## tetragonal Zn2CdMgO4 (#121)
strained cells' stresses (r2SCAN) results
longitudinal (P-wave) modulus fed into AMSET: 178 GPa